DFT results

1. gallium oxide [C2/m, No. 12], β-gallia-type structure, axes b < c < a, β = 104°, in biaxial tension in (001), equal strains in the plane, free along its normal: DFT (r2SCAN) (remark: not checked against measurements; in r2SCAN an instability sets in before the peak) ideal biaxial strength (first maximum of the true stress) 27.7 GPa, engineering strain at the ideal biaxial strength 10 %, ideal strength normalized by the biaxial modulus 0.075
2. titanium disilicide [Fddd, No. 70], C54 structure, axes b < a < c, in biaxial tension in (010), equal strains in the plane, free along its normal: DFT (PBEsol) (remark: not checked against measurements; in r2SCAN an instability sets in before the peak) ideal biaxial strength (first maximum of the true stress) 23.6 GPa, engineering strain at the ideal biaxial strength 16 %
3. InP [F-43m], in biaxial tension in (110), equal strains in the plane, free along its normal: HSE06 on r2SCAN geometries (remark: not checked against measurements) biaxial σ_ideal (est. at r2SCAN peak strain) 12.0 GPa
4. silicon nitride [P6_3/m, No. 176], β-Si3N4-type structure, in biaxial tension in (0001), equal strains in the plane, free along its normal: RPBE (remark: not checked against measurements) ideal biaxial strength (first maximum of the true stress) 38.6 GPa, engineering strain at the ideal biaxial strength 12 %